Computed values

r²SCAN+rVV10 gives Cl₃CsInRb (C2/m) a ΔHf of -1.81 eV/atom. r²SCAN+rVV10 predicts that SrNpAs2 (R-3m) has a ΔHf of -1.34 eV/atom. DFT (r2SCAN) predicts that Mg6Ag5Zn (P2/m) has a ΔHf of -0.19 eV/atom. DFT (r2SCAN) predicts that V3Co4B7 (Cmcm) has a ΔHf of -0.48 eV/atom. DFT (r2SCAN) predicts that PdRh₆Ti₅ (Immm) has a ΔHf of -0.81 eV/atom. DFT (r2SCAN) gives BrCeO₄Ta (C2/m) a ΔHf of -2.98 eV/atom. r²SCAN+rVV10 gives Nd₂Rb₃SmTe₆ (C2/m) a ΔHf of -1.67 eV/atom. r²SCAN+U predicts that Bi₂F₁₁Mn (C2/c) has a ΔHf of -2.38 eV/atom. DFT (r2SCAN) predicts that CuGeSc (P6₃/mmc) has a ΔHf of -0.65 eV/atom. DFT (r2SCAN) gives Ga₄Zn₃ (R3̄) a ΔHf of 0.15 eV/atom. DFT (r2SCAN) predicts that AgNa₅O₄ (C2/m) has a ΔHf of -1.19 eV/atom. r²SCAN+rVV10 predicts that B₆H₁₀N₆ (C2/c) has a ΔHf of -0.65 eV/atom. DFT (r2SCAN) gives Li3PdF6 (R-3) a ΔHf of -2.46 eV/atom. r²SCAN+U gives CoF₆Pa (R3̄) a ΔHf of -3.44 eV/atom. DFT (r2SCAN) predicts that RbKCdO2 (I4mm) has a ΔHf of -1.21 eV/atom. DFT (r2SCAN) gives Yb4Ni13C4 (Cmmm) a ΔHf of -0.25 eV/atom. DFT (r2SCAN) predicts that FeNTi₃ (Cmcm) has a ΔHf of -0.88 eV/atom. DFT (r2SCAN) gives Co₂Ga₃RhZr₃ (P6̄2m) a ΔHf of -0.65 eV/atom. DFT (r2SCAN) predicts that Fe3CoGa (Cm) has a ΔHf of -0.12 eV/atom. DFT (r2SCAN) predicts that Sr3La2UN6 (C2/m) has a ΔHf of -1.39 eV/atom. Experimentally, (NH4)2SO4 (Pnma) has a formation enthalpy of -1180.9 kJ/mol, or -0.81595 eV/atom (orthorhombic, 298 K). r²SCAN+rVV10 gives (NH4)2SO4 (Pnma) a ΔHf of -0.91 eV/atom. r²SCAN+rVV10 gives CeCs₂PmS₄ (P2/m) a ΔHf of -2.14 eV/atom. r²SCAN+U+rVV10 gives ordered Zr₀.₅Ti₀.₅Br₂ (Cm) a ΔHf of -1.40 eV/atom. DFT (r2SCAN) gives AlLa₅Sn₂ (I4/mcm) a ΔHf of -0.62 eV/atom. DFT (r2SCAN) gives AuGaSc₂ (Fm3̄m) a ΔHf of -0.75 eV/atom. DFT (r2SCAN) gives CdCs₂H₄ (Pnma) a ΔHf of -0.26 eV/atom. r²SCAN+U+rVV10 gives K2CrBr6 (Fm-3m) a ΔHf of -1.28 eV/atom. DFT (r2SCAN) predicts that AuPd₅Sr₈ (I4̄) has a ΔHf of -0.54 eV/atom. DFT (r2SCAN) predicts that CrTi3S6 (P-31c) has a ΔHf of -1.49 eV/atom. DFT (r2SCAN) predicts that Ge₄Ir₃PdSr₂ (P4̄m2) has a ΔHf of -0.66 eV/atom. In experiments on CrF3 (hexagonal, R-3c), the formation enthalpy is -1159 kJ/mol, or -3.0031 eV/atom (298 K). r²SCAN+U gives chromium(III) fluoride (CrF₃) (P4/mbm) a ΔHf of -3.02 eV/atom. DFT (r2SCAN) gives Ag₂FeLa₈ (C2/m) a ΔHf of 0.01 eV/atom.